Calculations on Ni₁₅Mn₂La₂ (space group R3̄m) with r2SCAN yield a magnetic moment on the lanthanum atom of -0.10 Bohr magnetons and a magnetic moment on the manganese atom of 3.68 Bohr magnetons.
Calculations on MoSnCrO₆ (space group P4₂nm) with r2SCAN+U yield a magnetic moment on the chromium atom of 2.43 Bohr magnetons and a magnetic moment on the molybdenum atom of 0.64 Bohr magnetons.
Calculations on VBiCsCl₆ (space group P312) with r2SCAN+U+rVV10 yield a magnetic moment on the vanadium atom of 2.51 Bohr magnetons.
Calculations on IrCuF₆ (space group P1̄) with r2SCAN+U yield a magnetic moment on the copper atom of 0.79 Bohr magnetons and a magnetic moment on the iridium atom of 0.53 Bohr magnetons.
With r2SCAN, we obtain for Na5Pu3O12 (space group P-62m) a magnetic moment on the plutonium atom of 1.64 Bohr magnetons.
With r2SCAN, we obtain for PtPd₂Fe (space group P4/mmm) a magnetic moment on the iron atom of 3.56 Bohr magnetons, a magnetic moment on the palladium atom of 0.38 Bohr magnetons and a magnetic moment on the platinum atom of 0.44 Bohr magnetons.
Calculations on Pt₁₂Co₃Mn (space group P4/mmm) with r2SCAN yield a magnetic moment on the manganese atom of 4.07 Bohr magnetons.
Calculations on La2Ni15Al2 (space group R-3m) with r2SCAN yield a magnetic moment on the lanthanum atom of -0.06 Bohr magnetons.
With r2SCAN, we obtain for ZnLa₄Ge₃ (space group Pmm2) a magnetic moment on the zinc atom of 0.06 Bohr magnetons.
With r2SCAN, we obtain for CuY₂Ge₄O₁₂ (space group P1̄) a magnetic moment on the copper atom of 0.71 Bohr magnetons.
Calculations on CoFe₂ (space group P1̄) with r2SCAN yield a magnetic moment on the cobalt atom of 2.02 Bohr magnetons.
Calculations on NpRb₃F₈ (space group I4/mmm) with r2SCAN+U yield a magnetic moment on the neptunium atom of 1.80 Bohr magnetons.
Calculations on W₂EuNaO₈ (space group I4̄) with r2SCAN yield a magnetic moment on the europium atom of 5.98 Bohr magnetons.
Calculations on Co5Pt (space group Amm2) with r2SCAN yield a magnetic moment on the platinum atom of 0.40 Bohr magnetons.
With r2SCAN+U+rVV10, we obtain for CuN₄H₁₂I₄ (space group C2/m) a magnetic moment on the copper atom of 0.67 Bohr magnetons and a magnetic moment on the nitrogen atom of 0.03 Bohr magnetons.
Calculations on C₁₀H₁₀MnN₈O₆ (space group P1̄) with r2SCAN+rVV10 yield a magnetic moment on the manganese atom of 4.23 Bohr magnetons.
Calculations on AuMnTe₄ (space group P2/m) with r2SCAN+rVV10 yield a magnetic moment on the manganese atom of 4.08 Bohr magnetons.
Calculations on ZnCuBa₂O₂Se₂ (space group P3m1) with r2SCAN yield a magnetic moment on the copper atom of 0.39 Bohr magnetons.
With r2SCAN, we obtain for IrMnGe (space group Pnma) a magnetic moment on the manganese atom of 3.97 Bohr magnetons, a magnetic moment on the iridium atom of 0.15 Bohr magnetons and a magnetic moment on the germanium atom of -0.05 Bohr magnetons.
With r2SCAN, we obtain for Ti₈NiCu₃S₁₆ (space group R3m) a magnetic moment on the nickel atom of -0.31 Bohr magnetons.
With r2SCAN+U, we obtain for MoInZnF₆ (space group P312) a magnetic moment on the molybdenum atom of 1.77 Bohr magnetons.
Calculations on Cs₄IO₅ (space group I4) with r2SCAN+rVV10 yield a magnetic moment on the iodine atom of 0.05 Bohr magnetons.
With r2SCAN+U, we obtain for Fe₂PbBa₃O₉ (space group P3̄m1) a magnetic moment on the iron atom of 3.57 Bohr magnetons.
Calculations on Rh₃NbLa₂As₄ (space group P4̄m2) with r2SCAN yield a magnetic moment on the niobium atom of 0.55 Bohr magnetons.
With r2SCAN, we obtain for GaFeMnTi (space group F4̄3m) a magnetic moment on the titanium atom of -1.05 Bohr magnetons, a magnetic moment on the manganese atom of 3.32 Bohr magnetons, a magnetic moment on the iron atom of 2.44 Bohr magnetons and a magnetic moment on the gallium atom of -0.06 Bohr magnetons.
With r2SCAN+U+rVV10, we obtain for InNiRbBr₆ (space group P312) a magnetic moment on the nickel atom of 1.65 Bohr magnetons and a magnetic moment on the bromine atom of 0.04 Bohr magnetons.
Calculations on RhFeF₆ (space group P3̄1c) with r2SCAN+U yield a magnetic moment on the iron atom of 4.06 Bohr magnetons, a magnetic moment on the rhodium atom of 0.08 Bohr magnetons and a magnetic moment on the fluorine atom of 0.08 Bohr magnetons.
Calculations on CrMo₄W₃ (space group P4/mmm) with r2SCAN yield a magnetic moment on the chromium atom of 0.71 Bohr magnetons.
Calculations on Mn₂AgCsI₈ (space group R3̄) with r2SCAN+U+rVV10 yield a magnetic moment on the silver atom of -0.18 Bohr magnetons and a magnetic moment on the manganese atom of 4.38 Bohr magnetons.
Calculations on Ag₈Cr (space group I4/mmm) with r2SCAN yield a magnetic moment on the chromium atom of 3.99 Bohr magnetons.
Calculations on Co₃TiSc₂ (space group Cmmm) with r2SCAN yield a magnetic moment on the scandium atom of -0.30 Bohr magnetons and a magnetic moment on the titanium atom of -0.55 Bohr magnetons.
Calculations on Co₅CuS₈ (space group F4̄3m) with r2SCAN yield a magnetic moment on the copper atom of -0.06 Bohr magnetons.